DFT results

Task: estimate the PBEsol result for orthorhombic SnSi2Ge3 in Imm2 (remark: doubtful: the gap is so narrow that the bands may be inverted).
Answer: conduction-band effective mass 0.26 m₀

Q: What does r2SCAN+D3(BJ) give for monoclinic Mo4SSeTe6 in Pm?
A: The conduction-band effective mass is 0.81 m₀.

Task: estimate the PBE result for PbFCl-type ZrOS (+0.75% biaxial strain in the (001) plane).
Answer: conduction-band effective mass 0.44 m₀

Q: What does PBE+D3(BJ) give for hexagonal AlB2N3 in P63/mmc?
A: The conduction-band effective mass is 0.73 m₀.